First-principles data

N12-SX predicts that the (110) surface of HgZnSe$_2$ (mercury zinc selenide) (I-42d) (t$_{film}$ = 8.3 Å) has an IP of 5.87 eV.

DFT (PBEsol) gives the Ag$_2$SbS$_3$ (100) surface (Imm2) (t$_{film}$ = 9.2 Å) an IP of 5.46 eV.